Simulation summary

Task: estimate the PBE+D2 result for C2 Ge1 N8 Si3 [Pm, monoclinic] (remark: doubtful: it includes the strain energy of another functional's geometry).
Answer: energy of mixing from Ge3Si3N8 and C3Si3N8 in the Pm structure -39.09 meV/atom

Q: What does PBEsol give for C1 Ge2 N8 Si3 [Pm, monoclinic] (remark: doubtful: the cell and its end members may not have kept one structure)?
A: The energy of mixing from Ge3Si3N8 and C3Si3N8 in the Pm structure is -5.187 meV/atom.